monolayer SnGeS2 in the SnS structure, Ge and S on top, Sn and S at the bottom, homogeneous ferroelectric switching, lattice constants fixed, s the path length over all atoms
functional: r2SCAN+rVV10
remark: not checked against measurements
ΔE at s = 0.18 Å relative to the starting configuration: 46.9 meV per 4-atom cell
ΔE at s = 0.38 Å relative to the starting configuration: 172.5 meV per 4-atom cell
ΔE at s = 0.67 Å relative to the starting configuration: 183.8 meV per 4-atom cell
ΔE at s = 0.82 Å relative to the starting configuration: 196.8 meV per 4-atom cell
ΔE at s = 1.05 Å relative to the starting configuration: 335.7 meV per 4-atom cell
ΔE at s = 1.27 Å relative to the starting configuration: 424.4 meV per 4-atom cell